Computed values

Within r2SCAN with spin–orbit coupling, n-type carriers in BaPd₂S₄ (#11) (remark: The undoped crystal's own electrons and holes change the coefficient by 10 μV/K or more up to 10¹⁸ per cm³ at 900 K, and the second set's often at heavier doping and lower temperature too. Those values hang on the gap, and on giving electrons and holes the same relaxation time. r2SCAN usually makes a gap too narrow. HSE06 gives these bands a gap of 1.78 eV) is found to have a S at carrier concentration 1e+18 cm⁻³ and T = 600 K of -576 μV K⁻¹, a S at carrier concentration 1e+19 cm⁻³ and T = 600 K of -379 μV K⁻¹, a S at carrier concentration 1e+20 cm⁻³ and T = 600 K of -190 μV K⁻¹ and a S at carrier concentration 1e+21 cm⁻³ and T = 600 K of -57 μV K⁻¹.
Within r²SCAN, CaLaON (#123) is found to have a total (electronic + ionic) dielectric constant of 191.0.
K₂LiCdCl₅ (#36) was studied in r2SCAN+rVV10, where its specific heat capacity at constant volume cV (T = 298 K) equals 0.565 J g⁻¹ K⁻¹.
Within r2SCAN+U, La₂CoAlO₆ (#148) (remark: without LO-TO splitting) is found to have a maximum zone-center phonon frequency (no LO-TO splitting) of 761 1/cm.